With DFT (r2SCAN), we obtain for monoclinic MgCuF4 (space group P21/c) (remark: doubtful) a conduction-band effective mass of 7.61 mₑ.
With r2SCAN+D4, we obtain for AuAlS2 (space group Pccm) a conduction-band effective mass of 0.37 mₑ.
Calculations on tetragonal LiYTe2 (space group I41/amd) with r2SCAN+D3(BJ)-ATM yield a conduction-band effective mass of 0.34 mₑ.
Calculations on Cd2HgZnSe4 (space group I-4) with DFT (PBEsol) (remark: doubtful: the gap is so narrow that the bands may be inverted) yield a conduction-band effective mass of 0.02 mₑ.
Calculations on monoclinic Ca4PBiCl2 (space group P2/m) with DFT-LDA (remark: doubtful) yield a conduction-band effective mass of 0.30 mₑ.
With DFT (r2SCAN), we obtain for tetragonal ordered Sn0.1Si0.9 (space group I-4) (remark: doubtful) a conduction-band effective mass of 0.26 mₑ.
Calculations on monoclinic Ca4TeSF4 (space group C2/m) with r2SCAN+D3(BJ)-ATM yield a conduction-band effective mass of 0.63 mₑ.
With MGGAC, we obtain for monoclinic LaYTa2O8 (space group P2) a conduction-band effective mass of 1.71 mₑ.
With DFT-LDA, we obtain for TaRuBi (space group F-43m) a conduction-band effective mass of 0.17 mₑ.
Calculations on Ba2GeSe4 (space group Ama2) with TASK yield a conduction-band effective mass of 0.57 mₑ.
Calculations on SrCa2P2 (space group P-3m1) with DFT (r2SCAN) yield a conduction-band effective mass of 0.74 mₑ.
With DFT (r2SCAN), we obtain for K2NaLiTe2 (space group P-4m2) a conduction-band effective mass of 0.26 mₑ.
With TASK, we obtain for orthorhombic Sc3InBN5 (space group Imm2) a conduction-band effective mass of 1.71 mₑ.
Calculations on tetragonal ordered Cd0.5Zn0.5SiP2 (space group I-4) with DFT-LDA yield a conduction-band effective mass of 0.45 mₑ.
Calculations on CdScAlSe3Te (space group P1) with DFT (PBEsol) yield a conduction-band effective mass of 0.50 mₑ.
With DFT (r2SCAN), we obtain for orthorhombic ordered Al0.5Ga0.5As0.75Sb0.25 (space group Amm2) a conduction-band effective mass of 0.15 mₑ.